MoP (No. 187), Cl at a vacancy trap on the Mo sublattice, Cl coordinated by 2 Mo and 6 P, vacancy formation energy included, Cl from HCl releasing H2, removed Mo referenced to elemental Mo by PBEsol on rescaled r²SCAN geometries (remark: not checked against measurements) → solution energy (without zero-point energy) 5.88 eV, solution energy (with zero-point energy from r2SCAN) 5.89 eV
IrSi (No. 62), Zn-for-Si substitution, Δμi ≤ 0 and vacancy E_f ≥ 0 as the only bounds on the rich limits, no limits from other compounds by r2SCAN meta-GGA (remark: not checked against measurements) → solution energy (Ir-rich, Zn from bulk Zn) 0.17 eV, solution energy (Si-rich, Zn from bulk Zn) 1.64 eV
NiSi2 (No. 225), vanadium-for-Si substitution by PBEsol on r²SCAN geometries (remark: not checked against measurements) → solution energy (against bulk V and bulk Si) 0.54 eV
NbAl3 (No. 139), Ge-for-Nb substitution, Δμi ≤ 0 and vacancy E_f ≥ 0 as the only bounds on the rich limits, no limits from other compounds by PBEsol on r²SCAN geometries (remark: not checked against measurements) → solution energy (Nb-rich, Ge from bulk Ge) 3.72 eV, solution energy (Al-rich, Ge from bulk Ge) 2.02 eV